{"compound": "GaBAs2", "space_group": "P3m1", "system": "(11-20) surface plane, 3.7 Å film", "method": "SCAN", "remark": "doubtful: it includes the strain energy of another functional's geometry", "specific surface energy [J/m^2]": 0.41}
{"compound": "SnGeSeTe", "space_group": "R3m", "system": "(010) surface plane, 4.2 Å film", "method": "DFT (r2SCAN)", "remark": "doubtful: it includes the strain energy of another functional's geometry", "specific surface energy [J/m^2]": 0.16}